First-principles data

transition-state theory on optB88-vdW//r2SCAN+rVV10 gives bis(ethylcyclopentadienyl)ruthenium adsorbed on a full inhibitor layer of (dimethylamino)trimethylsilane (bound by SiMe3(NMe2) + H* → SiC3H9* + C2H7N; 3.9 per nm²), less one molecule per cell, on OH-terminated amorphous Ta2O5 (4.7 OH nm⁻²) (in-plane cell area 1.27 nm², pressure of the gas 10 Pa) (remark: not checked against measurements; crowded by its periodic images; one patch of a glass that a learned potential made; the slab has a lower form; with estimated vibrations) a log10(equilibrium coverage) of the molecularly adsorbed species at 250 °C, as a fraction of sites and with reactions neglected of -5.5.

transition-state theory on r2SCAN+rVV10 gives bis(ethylcyclopentadienyl)ruthenium adsorbed on a full inhibitor layer of aniline (bound by aniline → C6H6N* + ½ H2; 2.0 per nm²) on bare cobalt(0001) (in-plane cell area 1.47 nm², pressure of the gas 10 Pa) (remark: not checked against measurements; the inhibitors move aside, over an unknown barrier; with estimated vibrations) a log10(equilibrium coverage) of the molecularly adsorbed species at 250 °C, as a fraction of sites and with reactions neglected of -6.8.

transition-state theory on r2SCAN+rVV10 gives tricarbonyl(1,3-cyclohexadiene)ruthenium adsorbed on OH-terminated amorphous SiO2 (4.1 OH nm⁻²) (in-plane cell area 1.45 nm², pressure of the gas 10 Pa) (remark: not checked against measurements; one patch of a glass that a learned potential made; the slab has a lower form) a log10(equilibrium coverage) of the molecularly adsorbed species at 250 °C, as a fraction of sites and with reactions neglected of -6.7.

transition-state theory on r2SCAN+rVV10 gives bis(ethylcyclopentadienyl)ruthenium adsorbed on a full inhibitor layer of butanal (bound by butanal → C4H7O* + ½ H2; 5.6 per nm²) on pristine (100) surface of TiN (in-plane cell area 1.78 nm², pressure of the gas 10 Pa) (remark: not checked against measurements; with estimated vibrations) a log10(equilibrium coverage) of the molecularly adsorbed species at 250 °C, as a fraction of sites and with reactions neglected of -7.2.

transition-state theory on rev-vdW-DF2//r2SCAN+rVV10 predicts that tetrakis(dimethylamido)hafnium adsorbed on a full inhibitor layer of trichloro(propyl)silane (bound by Si(nPr)Cl3 + H* → SiC3H7Cl2* + HCl; 2.5 per nm²) on amorphous HfO2 with 6.7 OH per nm² (1.19 nm² cell, gas at 10 Pa) (remark: not checked against measurements; one patch of a glass that a learned potential made; with estimated vibrations) has a log10(equilibrium coverage) of the molecularly adsorbed species at 250 °C, as a fraction of sites and with reactions neglected of -8.8.

transition-state theory on r2SCAN+rVV10 gives MoO2Cl2 adsorbed on a full inhibitor layer of ethanol (bound by EtOH + OH* → C2H5O* + H2O; 4.5 per nm²) on hydroxylated monoclinic ZrO2(-111) with 4.5 bridging OH nm⁻² (in-plane cell area 1.33 nm², pressure of the gas 10 Pa) (remark: not checked against measurements; with estimated vibrations) a log10(equilibrium coverage) of the molecularly adsorbed species at 400 °C, as a fraction of sites and with reactions neglected of -0.4.

transition-state theory on rev-vdW-DF2//r2SCAN+rVV10 predicts that HfCl4 adsorbed on a full inhibitor layer of benzotriazole (bound by benzotriazole → C6H4N3* + ½ H2; 4.7 per nm²) on bare copper(111) (in-plane cell area 1.48 nm², pressure of the gas 10 Pa) (remark: not checked against measurements; with estimated vibrations) has a log10(equilibrium coverage) of the molecularly adsorbed species at 250 °C, as a fraction of sites and with reactions neglected of -10.7.

transition-state theory on rev-vdW-DF2//r2SCAN+rVV10 predicts that MoCl5 adsorbed on a full inhibitor layer of benzenethiol (bound by PhSH + NH2* → C6H5S* + NH3; 3.4 per nm²), less one molecule per cell, on amorphous Si3N4 with 4.3 NH2 and 4.3 NH per nm² (1.16 nm² cell, gas at 10 Pa) (remark: not checked against measurements; one patch of a glass that a learned potential made; the slab has a lower form; with estimated vibrations) has a log10(equilibrium coverage) of the molecularly adsorbed species at 400 °C, as a fraction of sites and with reactions neglected of -7.0.

transition-state theory on r2SCAN+rVV10 predicts that ethanethiol adsorbed on bare ruthenium(0001) (in-plane cell area 1.01 nm², pressure of the gas 10 Pa) has a log10(equilibrium coverage) of the molecularly adsorbed species at 250 °C, as a fraction of sites and with reactions neglected of 0.0.

transition-state theory on r2SCAN+rVV10 predicts that tricarbonyl(trimethylenemethane)ruthenium adsorbed on a full inhibitor layer of acetylacetone (enol) (bound by Hacac + OH* → C5H7O2* + H2O; 2.8 per nm²) on Cu2O(100) with 5.6 bridging OH per nm² (a model of copper's native oxide) (1.43 nm² cell, gas at 10 Pa) (remark: not checked against measurements; with estimated vibrations) has a log10(equilibrium coverage) of the molecularly adsorbed species at 250 °C, as a fraction of sites and with reactions neglected of -10.4.

transition-state theory on ωB97M-V//r2SCAN+rVV10 predicts that trimethylamine adsorbed on OH-terminated amorphous Al2O3 (7.2 OH nm⁻²) (in-plane cell area 1.11 nm², pressure of the gas 10 Pa) (remark: not checked against measurements; one patch of a glass that a learned potential made; the slab has a lower form) has a log10(equilibrium coverage) of the molecularly adsorbed species at 250 °C, as a fraction of sites and with reactions neglected of -0.3.

transition-state theory on rev-vdW-DF2//r2SCAN+rVV10 gives WCl5 adsorbed on a full inhibitor layer of acetylacetone (enol) (bound by Hacac → C5H7O2* + ½ H2; 2.7 per nm²), less one molecule per cell, on bare tungsten(110) (in-plane cell area 1.48 nm², pressure of the gas 10 Pa) (remark: not checked against measurements; with estimated vibrations) a log10(equilibrium coverage) of the molecularly adsorbed species at 400 °C, as a fraction of sites and with reactions neglected of 0.0.

transition-state theory on rev-vdW-DF2//r2SCAN+rVV10 predicts that MoCl5 adsorbed on bare C54-phase TiSi2(001) (in-plane cell area 1.57 nm², pressure of the gas 10 Pa) (remark: not checked against measurements; the slab has a lower form) has a log10(equilibrium coverage) of the molecularly adsorbed species at 250 °C, as a fraction of sites and with reactions neglected of 0.0.

transition-state theory on r2SCAN+rVV10 gives PCl3 adsorbed on Si(110), with one H on each top Si atom (1.25 nm² cell, gas at 10 Pa) (remark: not checked against measurements) a log10(equilibrium coverage) of the molecularly adsorbed species at 250 °C, as a fraction of sites and with reactions neglected of -9.7.

transition-state theory on optB88-vdW//r2SCAN+rVV10 predicts that HfCl4 adsorbed on a full inhibitor layer of bis(dimethylamino)dimethylsilane (bound by SiMe2(NMe2)2 + H* → SiC4H12N* + C2H7N; 2.0 per nm²), less one molecule per cell, on OH-terminated amorphous TiO2 (4.1 OH nm⁻²) (in-plane cell area 1.46 nm², pressure of the gas 10 Pa) (remark: not checked against measurements; one patch of a glass that a learned potential made; with estimated vibrations) has a log10(equilibrium coverage) of the molecularly adsorbed species at 250 °C, as a fraction of sites and with reactions neglected of 0.0.

transition-state theory on optB88-vdW//r2SCAN+rVV10 gives aniline adsorbed on pristine (110) surface of RuO2 (in-plane cell area 1.18 nm², pressure of the gas 10 Pa) (remark: not checked against measurements; its electronic state is in doubt; r2SCAN+rVV10's magnetism here may be an artefact) a log10(equilibrium coverage) of the molecularly adsorbed species at 250 °C, as a fraction of sites and with reactions neglected of 0.0.

transition-state theory on r2SCAN+rVV10 predicts that BCl3 adsorbed on H-passivated Ge(100)-2×1 with each dimer atom bonded to one H (in-plane cell area 1.28 nm², pressure of the gas 10 Pa) (remark: not checked against measurements) has a log10(equilibrium coverage) of the molecularly adsorbed species at 250 °C, as a fraction of sites and with reactions neglected of -10.1.